First-principles data

[r²SCAN+rVV10] clean (0001) facet of Ru, reaction C2H5S* → C2H5* + S* at a full inhibitor layer of diethyl disulfide (bound by Et2S2 → 2 C2H5S*; 2.5 per nm²), 1.57 nm² cell: Bader charge on the reacting Ru atom in the transition state = 0.10 e, Bader charge on the reacting C atom in the transition state = -0.14 e, Bader charge on the reacting S atom in the transition state = -0.42 e